Simulation summary

Within HSE06-D3(BJ)//r2SCAN+rVV10, the etch step (*O)SiF3 + HF(g) → *OH + SiF4(g) (HF breaking the last Si-O back bond; once the site has reacted with 2 HF) on α-cristobalite SiO2(101) with 4.9 F per nm² (1.63 nm² cell) (remark: not checked against measurements) is found to have a pre-reaction adsorption energy (negative = favorable) of -0.32 eV, an energy of reaction for infinitely separated reactants and products of -0.02 eV, a ΔE<sub>r</sub> for the most favorable site identified (isolated reactants → isolated products) of -0.14 eV, an E(adsorbed products) − E(separated reactants) of -0.40 eV and a desorption energy E<sub>des</sub> of the volatile product of 0.38 eV.
The reaction Si-H* + Ru(EtCp)(dmpd) → Si-Ru(EtCp)* + Hdmpd (ligand exchange on a hydrogen-ended surface; dmpd = 2,4-dimethylpentadienyl) on Si(100)-2×1 with both atoms of every dimer capped by a single H (1.18 nm² surface cell) was studied in RPBE//r2SCAN+rVV10 (remark: not checked against measurements), where its adsorption energy prior to reaction, negative for binding equals 0.36 eV, its E<sub>rxn</sub> (separated products vs. separated reactants) equals 0.78 eV, its energy of the separated products relative to the separated reactants, at the best site found equals 0.90 eV, its reaction energy to the adsorbed product state, referenced to the separated reactants, before desorption equals 1.03 eV and its desorption energy of the gas-phase product equals -0.25 eV.